Calculated properties

| crystal | space group | case | functional | remark | energy change of the overall reaction per etched atom [eV] |
|---|---|---|---|---|---|
| a-Al₂O₃ with 7.2 F/nm² | - | reaction Al* + 3 F* + 3 HNMe2(g) → Al vacancy + Al(NMe2)3(g) + 3 HF(g) at a top Al atom (originally bonded to 2 O and 2 F), 1.11 nm² slab cell | HSE06-D3(BJ)//r2SCAN+rVV10 | r2SCAN+rVV10 missed its lab check on which materials etch; one patch of a glass that a learned potential made; the surface is metastable, as it has a lower form | 6.19 |
| solid AlF₃ | R-3c | etch reaction AlF3(s) + 2 HCOOH(g) → AlF(HCOO)2(g) + 2 HF(g) | ωB97M-V//r2SCAN+rVV10 | only r2SCAN+rVV10 has a lab check's verdict | 3.04 |
| solid ZrF₄ | C2/c | etch reaction ZrF4(s) + 4 HBr(g) → ZrBr4(g) + 4 HF(g) | r2SCAN+rVV10 | - | 3.28 |
| β-ZrF₄(100) with one added ZrF₄ unit | - | reaction Zr* + 4 F* + Hhfac(g) → ZrF3(hfac)(g) + HF(g) at the added Zr atom (originally bonded to 6 F), 1.54 nm² slab cell | ωB97M-V//r2SCAN+rVV10 | r2SCAN+rVV10 missed its lab check on which materials etch | 1.92 |